First-principles data

Crystal & Symmetry & Case & Method & Remark & Result & experimental value \\
\hline
tetragonal As3Cu4GeSr2 & P-4m2, No. 115 & neutral native arsenic interstitial (As_i), 30-atom supercell & r2SCAN & - & maximum atomic displacement in the host lattice 1.081 Å & - \\
ZrS2I2 & P-1 & - & MS0 & doubtful: it includes the strain energy of another functional's geometry & formation enthalpy -1.11 eV per atom & - \\
Zr3SiN & Cmcm & - & r2SCAN+SOC & - & average volume per atom 16.6 Å^3/atom & - \\
TaSe2H & R3m & - & rev-vdW-DF2 & - & average volume per atom 16.9 Å^3/atom & - \\
As2AuPdSr & - & slab cut parallel to the (100) plane, roughly 9 angstroms thick, using the ordered phase's crystallographic axes, outermost gold atoms replaced by cadmium & r2SCAN & - & density of states within about 0.2 eV of the Fermi energy 0.368 states/eV per atom & - \\
Sc3HfC2S2 & P3m1 & (11-20) surface, 5.1 Å film & PBEsol & - & calculated bandgap energy 0.00 eV & - \\
tetragonal CaPbTe2 & P4/mmm, No. 123 & - & GLLB-SC & - & calculated bandgap energy 1.76 eV & - \\
Zr2BiO2 & I4/mmm & - & rSCAN & - & density of states within about 0.4 eV of the Fermi energy 0.296 states/eV per atom & - \\
tetragonal GeSi4Sn & I-4m2, No. 119 & - & r2SCAN & - & electron band mass 0.27 mₑ & - \\
trigonal As4Ga5InSb2 & P3m1, No. 156 & neutral gallium vacancy defect (v_Ga) (site 2 of 5), 36-atom supercell & HSE06 & - & calculated gap between the highest occupied and lowest unoccupied levels 0.000 eV & - \\
PdP2S6 & C2 & sheet, 1 layer & r2SCAN+D3(BJ) & - & energy of cleavage 0.30 J/m2 & - \\
cubic AgInLaSr & F-43m, No. 216 & (110) surface, thickness t = 5.5 Å & HSEsol+SOC & doubtful: it includes the strain energy of another functional's geometry & surface energy γ 0.63 J/m2 & - \\
tetragonal Al4CuLa2Pd3 & P-4m2, No. 115 & nickel at the palladium position (Ni_Pd) (4-fold site), on 1 of 12 sublattice sites & r2SCAN & - & cell parameter a 4.389 Å; c 10.07 Å; average distance from the dopant site to its 4 nearest neighbors 2.401 Å; change in average atomic volume -0.675 % & - \\
rhombohedral Te8VZr3 & R-3m, No. 166 & - & rVV10 & - & density of states within about 0.4 eV of the Fermi energy 0.507 states/eV per atom; spin polarization around the Fermi energy 42.05 %; maximum atom-resolved spin moment 1.670 μB & - \\
trigonal Cl6CsInMn & P312, No. 149 & (11-20) surface, thickness t = 9.8 Å & r2SCAN & - & magnetization M 0.56 Bohr magnetons per atom & - \\
cubic Cu4PdU & F-43m, No. 216 & titanium at the uranium position (Ti_U), 25% Ti-doped & r2SCAN+D3(BJ) & - & calculated gap between the highest occupied and lowest unoccupied levels 0.000 eV & - \\
cubic AuIrV6 & Pm-3, No. 200 & neutral antisite gold on the vanadium sublattice (Au_V), 32-atom supercell, elemental reference states & rev-vdW-DF2 & doubtful: it includes the strain energy of another functional's geometry & formation energy E_f 0.90 eV & - \\
HfTiNi2Si2 & Pmn21 & - & PBEsol & - & density of states within about 0.4 eV of the Fermi energy 0.479 states/eV per atom & - \\
trigonal ordered PtS0.6Se1.2Te0.2 & P3m1, No. 156 & - & SOGGA11 & - & density of states within about 0.4 eV of the Fermi energy 0.277 states/eV per atom & - \\
zircon-type ScVO4 & I41/amd & (110) surface, 12.0 Å film & PET-OMat-S (machine-learned potential) & - & surface energy γ 0.66 J/m2 & - \\
tetragonal As2Ga2InSb & I-4m2, No. 119 & (100) surface, thickness t = 10.5 Å & HSE06 & - & electron affinity (EA) 3.92 eV & - \\
rhombohedral Cl2KTl & R3m, No. 160 & - & PBEsol & - & formation enthalpy -1.47 eV per atom & - \\
tetragonal B2Co2Hf & I4/mmm, No. 139 & - & r2SCAN & - & density of states within about 0.4 eV of the Fermi energy 0.386 states/eV per atom & - \\
orthorhombic NiSi & Pmmn, No. 59 & bismuth at the silicon position (Bi_Si), on 1 of 16 sublattice sites & r2SCAN & - & density of states within about 0.4 eV of the Fermi energy 0.337 states/eV per atom & - \\
hexagonal Rh2YZn3 & P6/mmm, No. 191 & - & LDA & - & density of states within about 0.4 eV of the Fermi energy 0.652 states/eV per atom & - \\
hexagonal CaGeSr & P-62m, No. 189 & (10-10) surface, thickness t = 6.9 Å & AM05 & doubtful: it includes the strain energy of another functional's geometry & surface energy γ 0.85 J/m2 & - \\
Sc2Cu2Zn3 & C2/m & (100) surface, 4.2 Å film & r2SCAN & - & E_vac − E_F 3.42 eV & - \\
Ta2NbRu2Cu & P4mm & (110) surface, 6.4 Å film & PBEsol & - & density of states within about 0.2 eV of the Fermi energy 0.650 states/eV per atom & - \\
rhombohedral ordered SrSi0.5Ge0.5H6 & R-3m, No. 166 & - & PBEsol+D3 & - & formation enthalpy -0.29 eV per atom & - \\
γ-Ge3N4 & Fd-3m & - & r2SCAN & - & average volume per atom 9.9 Å^3/atom & - \\
monoclinic Cl4ORuTl & C2/m, No. 12 & two-dimensional (2D) nanosheet, 1L & optPBE-vdW & doubtful: it includes the strain energy of another functional's geometry & formation enthalpy -0.87 eV per atom & - \\
orthorhombic BaGe2 & Pnma, No. 62 & lead at the germanium position (Pb_Ge) (site 3 of 3), on 1 of 32 sublattice sites & HSE06 & - & calculated widest band gap in the vicinity of the Fermi level 0.941 eV; calculated gap between the highest occupied and lowest unoccupied levels 0.941 eV & undoped BaGe2 (orthorhombic, Pnma): band gap 1.0 eV \\